Calculated properties

orthorhombic Ni$_2$Sc$_2$Zn (#71) / WC (remark: doubtful: it includes the strain energy of another functional's geometry) / heat of formation -0.51 eV atom⁻¹
tetragonal Al$_2$Ga$_2$InSb$_5$ (#119) / PET-MAD-S 1.6 (machine-learned potential) / heat of formation -0.24 eV atom⁻¹
orthorhombic Mo$_5$Sn (#65) / r2SCAN+D3(BJ) / heat of formation 0.15 eV atom⁻¹
monoclinic ordered TaGe$_{0.75}$Sn$_{0.25}$ (#6) / optB88-vdW / heat of formation 0.19 eV atom⁻¹